Calculated properties

Crystal & Symmetry & System & Theory & Result & measured \\
\hline
tetragonal Y2HfP3 & I4/mmm, #139 & - & HISS & computed band gap Eg 0.00 eV & - \\
tetragonal TiAu4 & I4/m, #87 & - & DFT (PBEsol) & calculated density 16.80 g/cm3; avg. NN distance rNN 2.792 Å; a-axis length 6.454 Å; cell length c 3.967 Å; Ti-site bond length averaged over the 12 nearest neighbours 2.843 Å & a = 6.485, c = 4.002 Å (tI10) \\
rock-salt scandium nitride & Fm-3m, #225 & under biaxial strain of +3% in the (110) plane, other dimensions fixed & AM05 & average DOS within approximately ±0.2 eV of the Fermi level 0.022 states/eV per atom & - \\
rhombohedral Zn3Ga2O6 & R3m, #160 & - & DFT (r2SCAN) & ΔEf -1.80 eV atom⁻¹ & - \\